DFT results

MoSI [No. 216] / r²SCAN+rVV10 / conduction-band effective mass 0.70 m_e
AlCmO3 [No. 167] / r²SCAN / conduction-band effective mass 14.02 m_e
wurtzite MnO [P63mc] / r²SCAN / conduction-band effective mass 0.39 m_e
lutetium tantalate (LuTaO4) [No. 4] / r²SCAN / conduction-band effective mass 1.50 m_e